Simulation summary

r²SCAN gives a (211)-oriented surface of L21 MnPbRh2 a work function of 4.18 eV.
r²SCAN predicts that a (001)-oriented surface of P2Pd3Sr (space group #12) has a work function of 2.11 eV.